Calculated properties

harmonic transition-state theory on rev-vdW-DF2 predicts that the reaction (CH3)2NNH2* → CH3N(CH2)NH2* + H* on Ir(111) precovered with 1.9 (MeCp) per nm² (1.61 nm² cell) (remark: this method missed its lab check on clean surfaces' barriers; may be too fast, as any rise to the separated fragments isn't counted) has a log10 k_fwd (s⁻¹) at 200 °C of 4.9, a log10 k_fwd (s⁻¹) at 300 °C of 6.2 and a log10 k_fwd (s⁻¹) at 400 °C of 7.1.